Calculations on O8SiSnTiZr in I-4m2, tetragonal with rigid-ion Morse (force field) yield an ω_max(Γ) of the simulation cell of 1057 1/cm.

Calculations on sodium rhenate(VII) (NaReO4) in I4_1/a, tetragonal with PBEsol yield an ω_max(Γ) of the simulation cell of 961.4 1/cm.